In-Ga-Zn oxide (amorphous, 3:1:2 metal atomic ratio), Ga atom (neighbours O at 1.85, 1.87 and 1.89 Å; nearest metal Zn at 2.89 Å; 1.78 Å from the defect) with the most spin in its sphere at an O vacancy holding one H (charge 0; as H on metal; the missing O was bonded to 3 In and 1 Ga; nearest metals Zn at 1.7 Å, Ga at 1.8 Å, In at 2.5 Å, Zn at 2.9 Å and Zn at 3.5 Å) by LAK on r2SCAN geometries (remark: a learned potential made the glass; this form is never the stable one in HSE06) → s-like net spin within the atom's PAW radius 0.082 electrons, spin-up minus spin-down p occupancy of the atom's PAW sphere 0.092 electrons, d-orbital spin population in the atom's PAW sphere 0.010 electrons
In-Ga-Zn oxide (amorphous, 4:1:1 metal atomic ratio), In atom (bonded to 6 O at 2.08 to 2.44 Å), pristine structure from quench run 4 by HSE06 on r2SCAN geometries (remark: such values missed their lab check, which had only other elements; a learned potential made the glass; the sign means little, as η is near 1) → indium-115 quadrupolar coupling C_Q 199 MHz
dissociative electron ionisation of an isolated In(O)H molecule giving neutral InH, O⁺ and 2 outgoing electrons by ωB97M-V//ωB97X-D3(BJ) (remark: not checked against measurements) → thermodynamic threshold energy at 0 K 17.03 eV
bare Mo(110), Hf atom (bonded to 10 C and 2 Cl, and to 2 Mo of the surface) of intact adsorbed HfCp2Cl2, coverage 0.89 per nm² by r2SCAN ΔSCF on r2SCAN+rVV10 geometries (remark: its lab check passed, but had no case like this; its calibration, in a metal, may not carry over; at best metastable, as a reacted form is lower; less sure for a transition metal in a compound) → Hf 4f7/2 binding energy (referenced to the Fermi level, calibrated to one measured line) 16.36 eV